Q: What does r²SCAN+rVV10 give for the reaction SnCl2(g) + H* → SnHCl2* (insertion in a surface bond) at a surface Si atom on H-covered Si(111) (1.15 nm² cell)?
A: The TS bond length of the new Sn-Si bond is 2.63 Å, the TS bond length of the new Sn-H bond is 1.89 Å, the TS bond length of the scissile Si-H bond is 2.08 Å and the lower bound on the imaginary frequency of the transition state is 308 1/cm.